DFT results

formula & space group & case & theory & remark & result & experiment \\
\hline
AlCu2Ag & Ama2, orthorhombic & - & r2SCAN & - & resistivity at 300 K 5.8 μΩ cm & - \\
SrAgBi & P63mc & on the lattice of CaAgBi & LDA & - & lowest optical phonon at the zone centre (negative if imaginary) 71.57 cm⁻¹ & - \\
NiIr2La2 & Immm, orthorhombic & +4.5% biaxial strain parallel to (001) & r2SCAN+rVV10 & - & volume 21.8 Å³ per atom & - \\
Zr2RuHg & P4/mmm & - & optB86b-vdW & - & energy of formation -0.40 eV per atom & - \\
o-phosphorus pentoxide & - & - & MACE-MPA-0+D3(BJ) (machine-learned potential) & - & energy of formation -2.16 eV per atom & formation enthalpy -3096 kJ/mol for P4O10 (orthorhombic, 298 K) \\
WSi5C6 & P3m1, trigonal & - & PBEsol & without LO-TO splitting & top optical phonon 884 cm⁻¹ & - \\
In4N2PAs & P3m1, trigonal & - & PBEsol+D3(BJ) & - & calculated band gap 0.00 eV & - \\
CaSr3Se8 & P2, monoclinic & - & AM05 & doubtful: the gap is so narrow that the bands may be inverted & mean electron mass 0.12 electron masses & - \\
rutile VO2 & P42/mnm & at 5 GPa & r2SCAN & - & calculated band gap 0.00 eV & VO2 (phase not stated) at ambient pressure: band gap 0.6 eV (insulating phase) \\
BiGaO3 & Cm & - & r2SCAN-L & - & hole mass (harmonic mean over directions) 1.030 m_e & - \\
lithium zinc phosphide & P4/nmm, tetragonal & - & PBEsol & - & energy of formation -0.47 eV per atom & - \\
Au6MgAl & Fm-3m & - & WC & - & energy of formation -0.32 eV per atom & - \\
Ag2Cs4PAs & Amm2, orthorhombic & - & HSE06 & - & calculated band gap 1.63 eV & - \\
RhW3 & Pm-3m, cubic & - & SevenNet-l3i5 (machine-learned potential) & - & longitudinal speed of sound in a polycrystal 4.468 km/s; transverse speed of sound in a polycrystal 1.676 km/s; elastic Debye temperature 225.6 K & - \\
ZnAg3CuHf & R3m, rhombohedral & - & r2SCAN & without LO-TO splitting & top optical phonon 310 cm⁻¹ & - \\
zirconium diselenide & R-3m, rhombohedral & - & r2SCAN+rVV10 & - & volume 26.4 Å³ per atom & - \\